With DFT-PBEsol, we obtain for Mn₅B₂ (#15) a K_0 of 272 GPa.

With DFT-PBEsol, we obtain for WAl₃ (#139) a formation energy from the elements of -0.1 eV per atom.

Calculations on CaScPb₆ (#123) with WC (remark: doubtful) yield a DOS within ~0.2 eV of E_F of 0.631 states/eV per atom.

With DFT (LDA), we obtain for Mn₂PtAl₃ (#47) (moments alternating up-down-up-down) a magnetization M of 0.0 Bohr magnetons per atom.

Calculations on V₂NiRh (#63) (+3% strain along the [100] axis, no transverse cell relaxation) with DFT-PBEsol yield a DOS within ~0.2 eV of E_F of 1.147 states/eV per atom, an energy relative to the unstrained structure of 9.598 meV atom⁻¹ and a tension-positive uniaxial stress of 8.190 GPa.

Calculations on ZrMo₂SnSe₈ (#10) (at 4 gigapascals) with rev-vdW-DF2 yield a V/N of 21 Å^3/atom.

With DFT-r2SCAN, we obtain for ZrCo₂Ge₃ (#139) ((001)-plane biaxial strain: -3%) a DOS within ~0.4 eV of E_F of 0.591 states/eV per atom, an energy relative to the unstrained structure of 21.50 meV atom⁻¹ and a mean biaxial stress (tension positive) of -7.273 GPa.

With DFT-PBEsol, we obtain for Pb7S5Se2 (C2/m) (-1.5% biaxial strain in the (001) plane) an energy relative to the unstrained structure of 3.663 meV atom⁻¹ and a mean biaxial stress (tension positive) of -1.502 GPa.

Calculations on Zr₈Pt (#139) (fixed Ta₈Pt cell) with SCAN+rVV10 yield a DOS within ~0.2 eV of E_F of 1.242 states/eV per atom.

With MS0, we obtain for TaOF2 (P4/mmm) a V/N of 16 Å^3/atom.

Calculations on AgSnGaF₆ (#143) (fixed InSnGaF₆ cell) with DFT (LDA) yield a theoretical E_g^dir of 3.487 eV.

With r2SCAN+D3(BJ), we obtain for C₆H₄BCl₃N₂Se (#12) (remark: without LO-TO splitting) a top zone-centre optical mode of 3242 cm^-1.

Calculations on Cd₂ZnGe₂O₇ (#113) with DFT-PBEsol yield an effective mass of electrons of 0.23 m_e.

With r2SCAN+rVV10, we obtain for Ti₂MoS₂Se₄ (#156) a theoretical band gap of 0.0 eV.

With DFT-HSE06, we obtain for RbNdS₂ (#166) (+4.5% [0001]/[112̄0] shear strain) a magnetization M of 0.8 Bohr magnetons per atom.

With MACE-MPA-0+D3(BJ) (machine-learned potential), we obtain for Cu2Bi2O2SSe (P4mm) a V/N of 16 Å^3/atom.

With DFT-r2SCAN, we obtain for Fe₃PtNi₄ (#12) ((010)-plane biaxial strain: -4.5%) a magnetization M of 1.5 Bohr magnetons per atom.

With DFT-r2SCAN, we obtain for Zn₅S₂SeTe₂ (#12) a DOS within ~0.2 eV of E_F of 0.114 states/eV per atom.

With DFT (LDA), we obtain for CaAg2S2 (P-3m1) an effective mass of electrons of 0.13 m_e.

Calculations on In4C3 (R-3m) with DFT-PBEsol yield a DOS within ~0.2 eV of E_F of 0.051 states/eV per atom.

With GFN1-xTB (tight binding), we obtain for InBi₄Se₇ (#164) ((0001)-plane biaxial strain: -2%) an energy relative to the unstrained structure of 4.216 meV atom⁻¹ and a mean biaxial stress (tension positive) of -1.285 GPa.

With revTPSS, we obtain for KReBr6 (R-3) a DOS within ~0.2 eV of E_F of 0.588 states/eV per atom, an electron spin polarization in an energy window around E_F of 100 % and a maximum site-projected spin moment of 1.605 μB.

Calculations on Mn₃Co₄Pt₃ (#156) with DFT-r2SCAN (remark: doubtful) yield a magnetization M of 1.8 Bohr magnetons per atom.

Calculations on Ru₂As₃N (#6) with PBEsol+DMFT yield a maximum PM-phase persistent d-shell moment of 0.084 μB, a largest instantaneous d-electron local moment of 1.471 μB and an effective mass enhancement of 1.093.

With DFT-r2SCAN, we obtain for ordered Hf₀.₇₅Zr₀.₂₅O₂ (#121) (biaxially strained by +2% in the (001) plane, cell otherwise fixed) an energy relative to the unstrained structure of 16.83 meV atom⁻¹ and a mean biaxial stress (tension positive) of 11.61 GPa.

Calculations on Ba₂AgAuIn (#59) with DFT-r2SCAN yield a DOS within ~0.4 eV of E_F of 0.581 states/eV per atom and a total energy with respect to the Pmmm-ordered phase of -3.975 meV atom⁻¹.

With r2SCAN+D3(BJ), we obtain for TaTi₂Se₄Te₂ (#156) a D_calc of 6.389 g/cm3, an average nearest-neighbor distance of 2.649 Å, a length of lattice vector a of 3.551 Å, a unit-cell edge length c of 20.18 Å and a ⟨d_NN⟩ (Ti site, 6-fold coordination) of 2.588 Å.

With DFT-PBEsol, we obtain for V₆NiBi₂ (#189) (fixed Ti₆NiBi₂ cell) a magnetization M of 0.1 Bohr magnetons per atom.

Calculations on SnPt₃Se₈ (#12) with r2SCAN+D3(BJ) yield a shortest center-to-vertex distance in the Se coordination polyhedron of 2.516 Å and a longest Se–X distance (X = first-shell neighbor) of 2.694 Å.

With rVV10, we obtain for Re₃Se₂Te₄ (#187) a magnetization M of 0.2 Bohr magnetons per atom.

Calculations on SrBiFeNbO₆ (#146) with B1WC yield a theoretical band gap of 2.3 eV.

With HSE06+BSE, we obtain for K₂Sn₂O₅ (#12) a binding energy of the lowest zero-momentum exciton of 0.686 eV and an optical gap (lowest bright exciton) of 2.258 eV.